First-principles data

We ran HSE06 ΔSCF on r2SCAN geometries on the Sr-vacancy pair (Sr_La–V_O) in hexagonal lanthanum oxide (P-3m1) (charge -1, on the O site with 6 La at 2.73 Å, atom: Sr with 6 O at 2.42 to 2.88 Å, part of the defect) (remark: such values missed their lab check, which had only other elements) and found that its Sr 3d core-level binding energy shift relative to substitutional Sr on the La site in charge state -1 is -0.41 eV.